Calculated properties

optB88-vdW gives Li2Ba2ZrSe5 [C2/m, no. 12] (remark: doubtful: it includes the strain energy of another functional's geometry) an E_form of -1.71 eV atom⁻¹. r2SCAN+SOC gives In3Al3As2Sb4 [P3m1, no. 156] an E_form of -0.29 eV atom⁻¹. RPA@r2SCAN predicts that A15 Ta3Au [Pm-3n, no. 223] has an E_form of -0.01 eV atom⁻¹. WC predicts that Ru3RhAu4 [C222] has an E_form of 0.37 eV atom⁻¹. HSE predicts that Pd3InSnSe2 [R-3m, no. 166] has an E_form of -0.55 eV atom⁻¹. HSE predicts that Ca2Co3Au [R-3m, no. 166] has an E_form of -0.23 eV atom⁻¹. HSE gives La2Ba2S3OCl2 [Pm, no. 6] an E_form of -2.45 eV atom⁻¹. GGA-PBEsol predicts that ZrIr2Zn [P4/mmm, no. 123] has an E_form of -0.65 eV atom⁻¹.